Calculated properties

crystal; space group; system; method; result
AgLiAu6; Cmmm; -; PET-MAD-S 1.6 (machine-learned potential); atomic volume 17 Å³ per atom
RuPt3; Pmmm; -; PBEsol+DMFT; "largest local d moment surviving at long times in the paramagnet 0.332 μ_B; highest instantaneous on-site magnetic moment of the d electrons 1.637 μ_B; quasiparticle mass enhancement 1.134"
CoMn2V3; P4/mmm; -; LDA; net magnetic moment μ 0.2 μ_B/atom
CuF3; P6322; -3% biaxial strain in the (10-10) plane; PBEsol; "total energy per atom referenced to zero strain 9.030 meV per atom; average of the two in-plane principal stresses (tension taken as positive) -4.512 GPa"